Calculated properties

potassium rhodanide in Pnma by derived from HSE06, and from the study of self-trapping (r2SCAN, with the carrier's self-interaction removed), with any spin-orbit correction => calculated band gap, with any spin-orbit shift, less the depth of the self-trapped hole's level 3.08 eV